Simulation summary

Compound & Space group & Case & Functional & Result \\
\hline
α-Si3N4 & P31c & +3% shear strain between [1-100] and [0001] & DFT-PBE & energy relative to the unstrained cell 3.750 meV/atom; shear stress 3.747 GPa \\
SrGeO3 & R32 & at 20 GPa & DFT-PBE & change in volume -11.85 % \\